Computed values

Formula; Symmetry; Case; Theory; Result
Cl₅CoCs₃(1 1 0); I4/mcm, No. 140; Cs₂Cl₂-terminated, with Cs beneath and, on the other side, Cs-terminated, with 2 Cl beneath; r2SCAN+U+rVV10; "average surface energy of the two slab faces 0.28 J m-2; occupied surface-state energy relative to the VBM 0.32 eV; mean direction-averaged surface stress (tensile positive) 0.1 N/m"
Sc5SbSe5; C2/m; (001) surface, ending in Se over Sc and Se and, on the other side, ending in Sc over Se; DFT-r2SCAN; "average surface energy of the two slab faces 0.79 J m-2; mean direction-averaged surface stress (tensile positive) 0.3 N/m"
cubic antiperovskite CuMn₃N(1 1 0); -; MnCuN-terminated, with 2 Mn beneath and, on the other side, terminated by 2 Mn, with MnCuN beneath; DFT-r2SCAN; "average surface energy of the two slab faces 1.88 J m-2; mean direction-averaged surface stress (tensile positive) 1.0 N/m"
Al₄Pt₄Sr₃(2 1 1); I4̄3m, No. 217; terminated by 2 Al, with Sr₂Al beneath and, on the other side, SrPtAl-terminated, with Pt beneath; DFT-r2SCAN; "average surface energy of the two slab faces 1.14 J m-2; mean direction-averaged surface stress (tensile positive) 0.4 N/m"